Compound; Symmetry; Method; Result
MgHgCd2S4; I-42m, tetragonal; r2SCAN+rVV10; "pressure derivative of the band gap 42.4 meV/GPa; calculated bandgap volume deformation potential α_V -2.63 eV; calculated direct band gap deformation potential ∂E_g,dir/∂ln V -2.63 eV; modulus of hydrostatic compression 62.1 GPa"
PdAuZn6; P4/mmm, tetragonal; r2SCAN meta-GGA; "Im ε_inter at ħω = 0.5 eV 106; Im ε_inter at ħω = 0.75 eV 30; Im ε_inter at ħω = 1 eV 12; Im ε_inter at ħω = 1.25 eV 12; Im ε_inter at ħω = 1.5 eV 16; Im ε_inter at ħω = 2 eV 14"
Hf2ZnAl3; P63/mmc; r2SCAN meta-GGA; "Im ε_inter at ħω = 3 eV 19; Im ε_inter at ħω = 5 eV 11"
La2Pd2GeBi; P-6m2, hexagonal; r2SCAN meta-GGA; "magnitude of the Ge quadrupole coupling constant 17.1 MHz; highest-frequency Ge NQR line 2.85 MHz; electric field gradient V_zz at Bi -22.7 ×10²¹ V/m²; η_Q(Bi) 0.00; magnitude of the Bi quadrupole coupling constant 231 MHz; highest-frequency Bi NQR line 38.6 MHz"